Crystal; Symmetry; Case; Theory; Remark; avg. NN distance rNN [Å]; Slab thickness between the outermost nuclei [Å]; Minimum nearest-neighbour distance [Å]
NiCoSi2; P2_1, monoclinic; (001) slab, 8.9-Å-thick slab; PBE; -; 2.313; 7.435; 2.289
ordered TiSe0.5S0.5; P-6m2, hexagonal; (11-20) slab, 6.6-Å-thick slab; PBEsol; -; 2.382; 5.526; 2.291
AlNbHfC; P-3m1, trigonal; (11-20) slab, 6.4-Å-thick slab; PBE; -; 2.273; 4.851; 2.068
CoFeSi4; R-3m, rhombohedral; (11-20) slab, 7.6-Å-thick slab; PBE; doubtful; 2.313; 5.954; 2.287
InZnNiSb; P3m1, trigonal; (11-20) slab, 6.4-Å-thick slab; PBE; -; 2.556; 4.573; 2.458
B3N2P; Cm; (010) surface, 4.0 Å film; PBE; -; 1.469; 3.534; 1.287
ordered GaAs0.25Sb0.75; Cm, monoclinic; (010) slab, 8.5-Å-thick slab; r2SCAN; -; 2.544; 7.152; 2.431
ordered Ta0.5Nb0.5Sb; Imm2, orthorhombic; (100) slab, 3.7-Å-thick slab; LDA; -; 2.719; 4.994; 2.665
C54 TiGe2; Fddd, orthorhombic; (001) slab, 10.9-Å-thick slab; PBEsol; -; 2.613; 8.977; 2.564
AlInO3; R3m, rhombohedral; (11-20) slab, 8.1-Å-thick slab; r2SCAN; -; 1.886; 7.958; 1.715
Zr2ScC3; I4/mmm, tetragonal; (001) slab, 20.8-Å-thick slab; LDA; -; 2.279; 18.40; 2.217
ordered Mg0.5Zn0.5O; R3m, rhombohedral; (11-20) slab, 4.8-Å-thick slab; PBEsol; -; 1.893; 3.281; 1.848
Na3AsSe4; P-421c; (100) surface, 14.8 Å film; PBE; -; 2.598; 14.17; 2.335
Mo2W; Fmmm, orthorhombic; (010) slab, 4.4-Å-thick slab; r2SCAN; -; 2.574; 2.045; 2.569
ScAg2Al; Fm-3m; (110) surface, 6.9 Å film; PBEsol; -; 2.774; 4.806; 2.736
Pb5S4Se; R-3m; (11-20) surface, 6.4 Å film; PBE; -; 2.747; 4.236; 2.610